formula	case	functional	remark	result
SiH3Cl adsorbed on Ni/Si-terminated NiSi(111) precovered with 1.9 dmap per nm²	1.54 nm² cell, dmap: 1-dimethylamino-2-propoxide	rev-vdW-DF2	the layer has a lower arrangement that the search missed	net Bader charge on the adsorbate -0.30 e; work function change on adsorption 0.87 eV; highest harmonic wavenumber of the adsorbate 2198 cm-1
acetylacetone (enol) adsorbed on α-cristobalite SiO2(101) with 4.9 OCH3 per nm²	coverage 0.61 per nm², intact	r2SCAN+rVV10	distant slab atoms move, so it may depend on the cell's size	net Bader charge on the adsorbate 0.01 e; vacuum level shift on adsorption 0.78 eV
N2H4/Ni(111), clean surface	coverage 1.20 per nm², intact	r2SCAN+rVV10	-	net Bader charge on the adsorbate 0.14 e; work function change on adsorption -1.69 eV; magnitude of the adsorbate's Hirshfeld spin moment 0.04 μB
SiH3/Ru(0001) precovered with hfac at a density of 1.3 nm⁻²	1.59 nm² cell, hfac: hexafluoroacetylacetonate	rev-vdW-DF2	-	net Bader charge on the adsorbate 0.27 e; work function change on adsorption -0.11 eV; highest harmonic wavenumber of the adsorbate 2143 cm-1
Ru(chd) adsorbed on Ru/Si-terminated CsCl-type RuSi(110) precovered with 14.4 Si per nm²	0.97 nm² cell, chd: 1,3-cyclohexadiene	rev-vdW-DF2	the surface itself rearranges	net Bader charge on the adsorbate -0.53 e; work function change on adsorption -0.46 eV; highest harmonic wavenumber of the adsorbate 3084 cm-1
SiCl2 on Si-terminated Mo3Si(110) with 14.8 preadsorbed Si atoms per nm²	1.35 nm² cell	rev-vdW-DF2	an adsorbed state may be short-lived; the layer has a lower arrangement that the search missed	net Bader charge on the adsorbate -0.20 e; work function change on adsorption 0.26 eV; highest harmonic wavenumber of the adsorbate 496 cm-1
Ta(NMe2)5 adsorbed on Si(111), with one Cl on each top Si atom	coverage 0.87 per nm², intact	r2SCAN+rVV10	the gap nearly closes, so it's sensitive to the cell and method	net Bader charge on the adsorbate 0.04 e; vacuum level shift on adsorption -0.34 eV
AlH(CH3)2 on Al-terminated Al3Ta(110) with 17.2 preadsorbed Al atoms per nm²	1.4 nm² cell	rev-vdW-DF2	-	net Bader charge on the adsorbate -0.23 e; work function change on adsorption 0.04 eV; highest harmonic wavenumber of the adsorbate 3005 cm-1
PH3 adsorbed on bare ZrN(100)	coverage 0.73 per nm², intact	r2SCAN+rVV10	the program warned about an electronic state	net Bader charge on the adsorbate -0.08 e; work function change on adsorption -0.15 eV
SiHCl3 adsorbed on Co/Si-terminated CoSi(100) precovered with 13.7 Si per nm²	1.17 nm² cell	rev-vdW-DF2	-	net Bader charge on the adsorbate -0.07 e; work function change on adsorption 0.17 eV; highest harmonic wavenumber of the adsorbate 2200 cm-1
SiH2Cl adsorbed on Si-terminated MnP-type RhSi(011) (axes b < a < c) precovered with 10.1 F per nm²	1.58 nm² cell	rev-vdW-DF2	the surface itself rearranges; an adsorbed state may be short-lived; the layer has a lower arrangement that the search missed; may include a further rebuilding of the surface	net Bader charge on the adsorbate 0.49 e; work function change on adsorption -0.20 eV; highest harmonic wavenumber of the adsorbate 2010 cm-1
atomic H adsorbed on Rh(211) precovered with 3.7 Si per nm²	1.07 nm² cell	rev-vdW-DF2	-	net Bader charge on the adsorbate -0.16 e; work function change on adsorption 0.00 eV; highest harmonic wavenumber of the adsorbate 1108 cm-1
adsorbed CH3CCCCH2 on RhAl(110) (mixed Al/Rh termination, AlCl precoverage 4.9 nm⁻²)	1.01 nm² cell	rev-vdW-DF2	an adsorbed state may be short-lived	net Bader charge on the adsorbate -1.39 e; work function change on adsorption -0.95 eV; highest harmonic wavenumber of the adsorbate 2993 cm-1
CH3O* on F-precovered Ir(211), 12.8 F nm⁻²	1.09 nm² cell	rev-vdW-DF2	the layer rearranges into a higher form than its reference, and a lower one may exist	net Bader charge on the adsorbate -0.18 e; work function change on adsorption -0.66 eV; highest harmonic wavenumber of the adsorbate 3051 cm-1
NiCpN adsorbed on Al-terminated NiAl(100)	-	rev-vdW-DF2	-	net Bader charge on the adsorbate -4.13 e; work function change on adsorption (one adsorbate per 1.0 nm²) -0.34 eV; highest harmonic wavenumber of the adsorbate 3026 cm-1
SiH4 at Si-terminated WSi2(112) (tetragonal polymorph) precovered by 9.6 CO per nm²	1.24 nm² cell	rev-vdW-DF2	the surface itself rearranges; the layer rearranges into a lower form than its reference; the layer has a lower arrangement that the search missed; the search may have missed a lower arrangement of the layer; may include a further rebuilding of the surface; the layer is metastable	net Bader charge on the adsorbate 0.06 e; work function change on adsorption -0.25 eV; highest harmonic wavenumber of the adsorbate 2213 cm-1
Cu(dmap)2 adsorbed on Al-terminated θ-CuAl2(001) precovered with 2.7 CH3CH(CH2)CH3 per nm²	1.83 nm² cell, dmap: 1-dimethylamino-2-propoxide	rev-vdW-DF2	the surface itself rearranges; the layer rearranges into a higher form than its reference, and a lower one may exist; the search may have missed a lower arrangement of the layer	net Bader charge on the adsorbate -1.97 e; work function change on adsorption -0.90 eV; highest harmonic wavenumber of the adsorbate 3080 cm-1
CH4 adsorbed on bare 4H-SiC(11-20)	coverage 0.93 per nm², intact	r2SCAN+rVV10	-	net Bader charge on the adsorbate 0.01 e; vacuum level shift on adsorption -0.35 eV
SiBrI on the Mo/Si-terminated (110) surface of tetragonal MoSi2	-	rev-vdW-DF2	some starts fell apart, so it may be short-lived	net Bader charge on the adsorbate -0.50 e; work function change on adsorption (one adsorbate per 1.25 nm²) 0.42 eV; highest harmonic wavenumber of the adsorbate 287 cm-1
Si(OEt)4 adsorbed on hydroxylated rutile SnO2(110), with 4.7 terminal OH and 4.7 bridging OH per nm²	coverage 0.78 per nm², intact	r2SCAN+rVV10	-	net Bader charge on the adsorbate 0.04 e; vacuum level shift on adsorption -0.48 eV
octafluorocyclobutane adsorbed on fluorinated bixbyite In2O3(111), with 3.4 bridging F per nm²	coverage 0.56 per nm², intact	r2SCAN+rVV10	-	net Bader charge on the adsorbate -0.03 e; vacuum level shift on adsorption -0.16 eV
Hf(NH3)Cp adsorbed on Hf/N-terminated HfN(100)	-	rev-vdW-DF2	some starts fell apart, so it may be short-lived	net Bader charge on the adsorbate 0.27 e; work function change on adsorption (one adsorbate per 1.03 nm²) -0.40 eV; highest harmonic wavenumber of the adsorbate 3320 cm-1
Al(N(CH3)2)3 adsorbed on Al-terminated RuAl(100) precovered with 1.9 chd per nm²	1.61 nm² cell, chd: 1,3-cyclohexadiene	rev-vdW-DF2	-	net Bader charge on the adsorbate -0.45 e; work function change on adsorption 0.26 eV; highest harmonic wavenumber of the adsorbate 3042 cm-1
atomic I adsorbed on Si-terminated NbSi2(10-12) precovered with 3.9 N(CH3)2 per nm²	1.53 nm² cell	rev-vdW-DF2	-	net Bader charge on the adsorbate -0.41 e; work function change on adsorption 0.08 eV; highest harmonic wavenumber of the adsorbate 105 cm-1
SiH4 coadsorbed with acac on Mo(321) (acac preadsorbed at 1.8 nm⁻²)	1.67 nm² cell, acac: acetylacetonate	rev-vdW-DF2	an adsorbed state may be short-lived; it may split as it lands; the layer has a lower arrangement that the search missed	net Bader charge on the adsorbate -0.92 e; work function change on adsorption 0.05 eV; highest harmonic wavenumber of the adsorbate 2056 cm-1
CH4 on clean monoclinic ZrO2(001)	coverage 0.93 per nm², intact	r2SCAN+rVV10	the surface is metastable, as it has a lower form	net Bader charge on the adsorbate 0.00 e; vacuum level shift on adsorption -0.26 eV
CH4 adsorbed on graphite(0001)	coverage 0.77 per nm², intact	r2SCAN+rVV10	-	net Bader charge on the adsorbate 0.00 e; work function change on adsorption -0.01 eV
SiH3 adsorbed on Si-terminated PtSi(011) (axes b < a < c) precovered with 3.8 CH2CHCH2 per nm²	1.58 nm² cell	rev-vdW-DF2	-	net Bader charge on the adsorbate 0.01 e; work function change on adsorption 0.18 eV; highest harmonic wavenumber of the adsorbate 2144 cm-1
aniline adsorbed on fluorinated α-Al2O3(1-102), with 8.2 terminal F and 8.2 bridging F per nm²	coverage 0.82 per nm², intact	r2SCAN+rVV10	the surface is metastable, as it has a lower form; a bond of the surface opens	net Bader charge on the adsorbate 0.09 e; vacuum level shift on adsorption -1.89 eV
H2 adsorbate on the CoAl(110) slab with mixed Al–Co termination and a pre-existing H adlayer of 6.6 atoms/nm²	0.91 nm² cell	rev-vdW-DF2	a stray imaginary mode, so a lower structure may lie near; an adsorbed state may be short-lived; only a state on top of the layer, and a chemisorbed one may have been missed	net Bader charge on the adsorbate -0.01 e; work function change on adsorption -0.02 eV; highest harmonic wavenumber of the adsorbate 4282 cm-1
SiMe3(NHSiMe3) adsorbed on hydroxylated monoclinic HfO2(001), with 7.6 bridging OH per nm²	coverage 0.95 per nm², intact	r2SCAN+rVV10	-	net Bader charge on the adsorbate 0.04 e; vacuum level shift on adsorption -0.44 eV
AlH(CH3)2 on Al/Sc-terminated Al3Sc(111) with 2.5 Me-amd nm⁻² preadsorbed	2.03 nm² cell, Me-amd: N,N'-dimethylacetamidinate	rev-vdW-DF2	-	net Bader charge on the adsorbate -0.70 e; work function change on adsorption 0.49 eV; highest harmonic wavenumber of the adsorbate 3025 cm-1